We ran GFN1-xTB (tight binding) on neutral boron on the arsenic site (BAs) (site 2 of 2) in trigonal B₃N₂As (P3m1, no. 156) (48-atom cell) and found that its density of states N(E) averaged over approximately EF ± 0.4 eV is 0.046 states/eV per atom.